Simulation summary

| crystal | space group | case | method | calculated energy gap [eV] |
|---|---|---|---|---|
| Al1 Co1 Ti1(010) | No. 63 | 10.4 Å thick | hybrid DFT (HSE06) | 0.0 |
| FeAsTe | P21/c | (010) surface, 12.1 Å film | hybrid DFT (HSE06) | 1.4 |